{"compound": "HfO2", "space_group": "P42/nmc", "method": "rVV10", "energy relative to the Pca21 structure [meV/atom]": 24.50}